DFT results

r²SCAN predicts that PbHg3SeTe3 in R3m has an E_form of -0.20 eV per atom.

LDA predicts that TiNbAl2 in Fm-3m has an E_form of -0.15 eV per atom.